| compound | space group | case | functional | remark | result |
|---|---|---|---|---|---|
| rutile TiO$_2$ | - | Ti-site Co, charge -2, spin 3/2, about D2h symmetry, nucleus: O with 3 Ti at 1.95 to 1.97 Å, 4.53 Å from the atom with the most spin, mean of 2 alike | hybrid DFT (HSE06) | - | principal ¹⁷O hyperfine value (smallest in size) -0.04 MHz; principal ¹⁷O hyperfine value (middle in size) 0.05 MHz; principal ¹⁷O hyperfine value (largest in size) -0.54 MHz; core-polarization part of the isotropic ¹⁷O hyperfine coupling -0.01 MHz |
| amorphous In-Ga oxide (In:Ga = 1:5) | - | O atom (neighbours Ga at 1.81 Å (which has 4 O), Ga at 1.84 Å (4 O), Ga at 2.04 Å (3 O); 2.94 Å from the defect) at an O vacancy (charge 0; the missing O was bonded to 4 Ga; nearest metals Ga at 1.5 Å, Ga at 2.0 Å, Ga at 2.3 Å, Ga at 2.4 Å and Ga at 3.3 Å), 1 eV broadening, energy scale calibrated to ZnO's measured peak | r2SCAN with half a core hole | not checked against measurements; a learned potential made the glass | peak cross-section of the O K-edge absorption (1st of 3 peaks) 1.25 Mb; peak cross-section of the O K-edge absorption (2nd of 3 peaks) 0.95 Mb; peak cross-section of the O K-edge absorption (3rd of 3 peaks) 0.49 Mb |
| ordered Sc$_{0.125}$Al$_{0.875}$N | Cm | Ar interstitial, chemically ordered alloy | DFT (r2SCAN) | the guest may have taken a host atom's site; this charge state isn't settled | Bader charge of the Ar atom (defect charge +4) -0.15 e |
| pre-reaction complex of the gas-phase insertion RhH(CO)$_4$ + GeH$_2$ → Rh(GeH$_3$)(CO)$_4$ | - | in the singlet electronic state | ωB97M-V//ωB97X-D3(BJ) | not checked against measurements | enthalpy at 298 K relative to the separated reactants -53.3 kJ/mol |
| Al | Fm-3m | Ir on Al's site | DFT (r2SCAN) | not checked against measurements | solution energy (against bulk Ir) -2.06 eV |
| HfO$_2$, tetragonal, S.G. P42/nmc, cation sites 6.25% La and 3.12% W | - | fully relaxed, single Hf$_{29}$La$_2$WO$_{64}$ SQS | DFT (LDA) | the same calculation in r2SCAN+rVV10 missed its lab check; the tetragonal cell is distorted, and is tetragonal only on average | mean static permittivity (at fixed strain) 29.7; lowest principal static permittivity (at fixed strain) 27.3; middle principal static permittivity (at fixed strain) 28.4; highest principal static permittivity (at fixed strain) 33.5 |
| amorphous In-Ga-Zn oxide (In:Ga:Zn = 1:3:6) | - | O atom (bonded to 1 Ga and 3 Zn; 3.22 Å from the defect) at an O vacancy with one H 2.3 Å away (charge -1; as H on metal; the missing O was bonded to 1 Ga and 3 Zn; the metals nearest to the vacant site are Ga at 1.5 Å, Zn at 1.7 Å, Zn at 1.7 Å, Zn at 2.6 Å and In at 3.4 Å) | DFT (r2SCAN) | such values missed their lab check; a learned potential made the glass; metals trap two of the electrons, and in HSE06 such forms are almost never as stable as charge +1 | quadrupole coupling C_Q of ¹⁷O -2.06 MHz; field-gradient asymmetry η 0.22 |
| diamond (C) | - | pair made of a substitutional N atom and a substitutional N atom, charge +1, spin 1/2, about D3d symmetry, nucleus: C with 4 C at 1.54 Å, 4.85 Å from the atom with the most spin, mean of 6 alike | hybrid DFT (HSE06) | - | principal ¹³C hyperfine value (smallest in size) 1.31 MHz; principal ¹³C hyperfine value (middle in size) 1.36 MHz; principal ¹³C hyperfine value (largest in size) 1.90 MHz; core-polarization part of the isotropic ¹³C hyperfine coupling -0.09 MHz |
| m-phase HfO$_2$ (P21/c), La dopant at 6.25% of cation sites, O vacancies at 1.56% (charge-compensating) and 3.12% (uncompensated) of O sites | - | fully relaxed, single Hf$_{30}$La$_2$O$_{61}$ SQS | r2SCAN+rVV10 | not checked against measurements | calculated band gap (counting any defect levels) 0.7 eV |
| amorphous In-Ga oxide (In:Ga = 1:2) | - | O atom (neighbours Ga at 1.81 Å (which has 4 O), In at 2.05 Å (5 O), In at 2.22 Å (7 O)), defect-free, quenched sample 6, 1 eV broadening, energy scale calibrated to ZnO's measured peak | r2SCAN with half a core hole | such values missed their lab check; a learned potential made the glass | onset of the O K-edge absorption (where the cross-section reaches 0.25 Mb) 531.52 eV; centroid of the O K-edge absorption (over 528 to 548 eV) 539.01 eV; peak energy of the O K-edge absorption (1st of 4 peaks) 533.6 eV; peak energy of the O K-edge absorption (2nd of 4 peaks) 535.7 eV; peak energy of the O K-edge absorption (3rd of 4 peaks) 539.7 eV; peak energy of the O K-edge absorption (4th of 4 peaks) 546.6 eV |
| monoclinic ZrO2 | P21/c | Sr on Zr's site next to a vacancy of O, charge +1, spin 1/2, on the O site with 3 Zr at a mean 2.09 Å, about C1 symmetry, nucleus: Zr with 7 O at 2.02 to 2.38 Å, 2.34 Å from the atom with the most spin | PBEsol on HSE06 geometries | this charge is never the stable one; the isotropic part is numerically unsure by about 3 MHz; the isotropic part lacks core polarization | isotropic ⁹¹Zr hyperfine coupling a 10.2 MHz |
| NiSi$_2$ | Fm$\bar{3}$m | K diffusion via vacancies, substitutional on the Si site, paired with a Si vacancy, chemical potentials limited by the elemental phases or spontaneous vacancy formation, competing compounds neglected | DFT (r2SCAN) | this method missed its lab check; diffusion in real samples may be far faster | activation energy of diffusion with equilibrium vacancies (Ni-rich) 0.47 eV; activation energy of diffusion with equilibrium vacancies (Si-rich) 0.64 eV |
| Si$_2$CN$_4$ | Aea2 | Cr interstitial | r2SCAN with HSE06 band edges | a lower state may be missing | zero phonon line (hole capture at charge 0) 2.98 eV; relaxation energy (hole capture at charge 0) 1.54 eV; mean phonon energy (hole capture at charge 0) 78 meV; lower bound on the Huang Rhys factor (hole capture at charge 0) 19.7; classical barrier to nonradiative capture (hole capture at charge 0) 0.34 eV; emission width at 300 K (hole capture at charge 0) 0.86 eV |
| a-In-Ga-O (cation ratio In:Ga = 1:1) | - | O atom (bonded to 3 In and 1 Ga; 2.69 Å from the defect) at interstitial H (charge +1; as a hydroxyl; nearest metals Ga at 2.4 Å, In at 2.6 Å, In at 2.6 Å, In at 2.7 Å and In at 2.9 Å) | HSE06 on r2SCAN geometries | such values missed their lab check; a learned potential made the glass | quadrupole coupling C_Q of ¹⁷O -3.30 MHz |
| reaction Ru(cymene)(chd)* + O* → Ru(cymene)* + cyclo[CH(O)CH2CH2CHCHCH]* on Ru(10-11) | - | chd: 1,3-cyclohexadiene, cymene: p-cymene | harmonic transition-state theory on optB88-vdW//rev-vdW-DF2 | the same calculation in rev-vdW-DF2 missed its lab check on barriers; the path may rise further; a much lower path may exist; only an estimate, as no saddle converged | log10 of the forward rate constant in s⁻¹ (200 °C, per site at unit coverages) -4.0; log10 of the forward rate constant in s⁻¹ (300 °C, per site at unit coverages) -1.0; log10 of the forward rate constant in s⁻¹ (400 °C, per site at unit coverages) 1.2; log10 of the backward rate constant in s⁻¹ (300 °C, per site at unit coverages) -20.8 |
| Pd vacancy at the Si-terminated PdSi(011) surface (MnP structure) | - | unreconstructed surface, lowest-energy termination | RPBE + transition-state theory with r2SCAN vibrations | the same calculation in r2SCAN missed its lab check on pure metals' adatoms; its lowest form is Si vacancy plus Si on Pd's site; a lower path may exist; this ideal face wouldn't be stable in equilibrium | log10 of the defect's own diffusion coefficient in cm²/s at 300 °C (across [100]) -10.4; log10 of the surface mass-transport diffusivity δD in cm³/s at 100 °C (across [100], stoichiometric crystal) -25.7; log10 of the surface mass-transport diffusivity δD in cm³/s at 300 °C (across [100], stoichiometric crystal) -20.2; log10 of the surface mass-transport diffusivity δD in cm³/s at 400 °C (across [100], stoichiometric crystal) -18.6 |
| AlN | - | pair made of Al-site Hf and a N vacancy defect, -1 charge state, S = 1/2, symmetry close to C1 | PBEsol on HSE06 geometries | - | net spin on all the Al atoms 0.44 electrons; net spin on all the Hf atoms 0.30 electrons; net spin on all the N atoms 0.26 electrons |
| thermal ALD of W on W(110) from W((CH3)3CN)2(N(CH3)2)2, then H2O2 | - | doses: 10 Pa for 2 s then 100 Pa for 10 s, with 5 s purges | a mean-field microkinetic model on optB88-vdW//rev-vdW-DF2 (worse than guessing on published processes) | this model missed its lab check; the model has no sink for the precursor's carbon, so any that stays limits growth; saturation is unsure, as dense layers rebuild the surface; no growth of W, with solid W17O47 favoured; that may be false, as this functional puts deposition too far uphill | net W growth per cycle (100 °C) 0.00 atoms/nm²; net W growth per cycle (200 °C) 0.00 atoms/nm²; net W growth per cycle (300 °C) 0.00 atoms/nm²; net W growth per cycle (400 °C) 0.00 atoms/nm² |
| acid-mediated hydrolysis of the silicon–chlorine bond by aqueous H$_3$O⁺ on a halogen-etched silicon surface modeled as a Si(SiH$_3$)$_3$–Cl cluster | - | 1 explicit waters beyond the reactants, c(etchant) = 1 mol/L, direct, no adduct | ωB97M-V/SMD//B3LYP-D4 | this method missed its lab check; a structure keeps a stray imaginary mode; with so few waters the separated reactants lie too high, so the etchant seems too reactive | electronic energy of the product complex relative to the separated reactants 33.2 kJ/mol |
| a-In-Ga-O (cation ratio In:Ga = 3:1) | - | O atom (bonded to 2 In and 2 Ga at 1.93 to 2.27 Å), pristine, quenched model 8 | HSE06 on r2SCAN geometries | such values missed their lab check; a learned potential made the glass | quadrupole coupling C_Q of ¹⁷O 1.07 MHz |
| interstitial H near the interface of GeO2 on Ge(110) | - | 0.9 Å into the amorphous GeO2 from interface 2, bonded to 1 O at charge +1, bonded to 1 O at charge -1 | hybrid DFT (HSE06) | one site in one model; one charge is only metastable; the H stays a proton, with its electrons on the stack's own atoms; this method missed its lab check | transition level above valence band of Ge (+1/0) 0.79 eV; transition level below conduction band of Ge (+1/0) -0.12 eV; transition level above valence band of amorphous GeO2 (+1/0) 4.18 eV; transition level below conduction band of amorphous GeO2 (+1/0) 1.01 eV |
| reaction HfCpNCl* → HfCpN* + Cl* on Hf/N-terminated HfN(100) | - | - | harmonic transition-state theory on r2SCAN+rVV10//rev-vdW-DF2 | the same calculation in rev-vdW-DF2 missed its lab check on barriers | log10 of the forward rate constant in s⁻¹ (200 °C) 5.4; log10 of the forward rate constant in s⁻¹ (300 °C) 6.7; log10 of the forward rate constant in s⁻¹ (400 °C) 7.6; log10 of the backward rate constant in s⁻¹ (300 °C, per site at unit coverages) 8.3 |
| pre-reaction complex of the gas-phase insertion SiCl(CH$_3$)$_3$ + GeH$_2$ → CH$_3$GeH$_2$SiCl(CH$_3$)CH$_3$ | - | in the singlet electronic state | ωB97X-D3(BJ) | - | entropy at 298 K and 1 bar relative to the separated reactants -130.7 J/(mol K); Cl-Ge distance (additional bond between the two reactants) 2.62 Å; Cl-Ge Mayer bond order (additional bond between the two reactants) 0.32; total Hirshfeld charge on the first reactant's atoms 0.19 e |
| the reaction Si2H6* + I* → SiH3SiH2* + HI* on Si-terminated NbSi2(10-12) precovered with 5.2 I per nm² | - | 1.53 nm² cell | RPBE//rev-vdW-DF2 | not checked against measurements; the surface itself rearranges; an adsorbed state may be short-lived; the layer rearranges into a higher form than its reference, and a lower one may exist | reaction energy (each species adsorbed separately) 0.46 eV |